DFT results

Compound & Symmetry & Functional & Lowest ω$_{opt}$(Γ) (< 0 if imaginary) [cm^-1] \\
\hline
CdS$_{2}$Sn & P6$_{3}$mc & PBEsol & 23.49 \\
Rb2LiIrH6 & P-3m1 & PBEsol & 58.05 \\
MnCo3 & R-3m & MACE-MPA-0 (machine-learned potential) & 105.6 \\
KLi$_{2}$Sb & Pmmn & PBEsol & 75.07 \\
CuC$_{4}$NH$_{3}$I & P$\bar{1}$ & MACE-MPA-0+D3(BJ) (machine-learned potential) & 51.49 \\
Ag$_{4}$In$_{2}$Zn & C2/m & PBEsol & 37.76 \\
In$_{2}$NiSc$_{2}$Sn$_{4}$ & Cmmm & PET-OMat-S (machine-learned potential) & 46.52 \\
FeGa$_{6}$Y$_{2}$ & Fm$\bar{3}$m & r2SCAN & 89.64 \\
BaIn$_{4}$Zn & Cmcm & PBEsol & 31.72 \\
Cd$_{2}$CuInS$_{4}$ & I$\bar{4}$2m & PET-OMat-S (machine-learned potential) & 61.15 \\
MgPb3SnS5 & R3m & PBEsol & 36.06 \\
Sc3RuPd2 & P4/mmm & PET-OMAD-S (machine-learned potential) & 82.88 \\